Calculated properties

| Crystal | System | Functional | Effective coordination number of Se | Mean Se bond length [Å] |
|---|---|---|---|---|
| Se-for-anion substituted Pca21 Hf0.5Zr0.5O2, 1.56% of the anion sites | stress-free, Hf16Zr16O63Se SQS supercell, one configuration | r2SCAN+rVV10 | 3.7 | 2.574 |